## Al42.86N14.29O42.86 glass (at.%), oxygen vacancy
HSE06 results
remark: this method failed its lab check in oxides; a learned potential made the glass
standard deviation over sites of the +2/+1 transition level above the valence band edge: 0.62 eV
standard deviation over sites of the +1/0 transition level above the valence band edge: 0.61 eV
standard deviation over sites of the +2/0 transition level above the valence band edge: 0.57 eV

## amorphous La88Si12 oxide
r2SCAN+rVV10 results
remark: a learned potential made the glass; this method failed its lab check; its conductivities tend to be low
k_AF (T = 100 K): 0.424 W/(m K)
k_AF (T = 150 K): 0.545 W/(m K)
k_AF (T = 200 K): 0.620 W/(m K)
k_AF (T = 250 K): 0.669 W/(m K)
k_AF (T = 400 K): 0.738 W/(m K)
k_AF (T = 500 K): 0.757 W/(m K)